Calculated properties

Compound & Space group & Theory & Valence-band spin-splitting energy [meV] & Spin splitting of the conduction band [meV] & Coefficient α of the linear-in-k spin splitting in the conduction band [eV Å] \\
\hline
YIrZn4 & F-43m & r²SCAN+SOC & 2 & 53 & 0.28 \\